DFT results

With rev-vdW-DF2, we obtain for volume diffusion of titanium in copper (remark: the same calculation in r2SCAN missed its lab check) a migration barrier of the pair of substitutional Ti and a vacancy on Cu sites of 0.68 eV.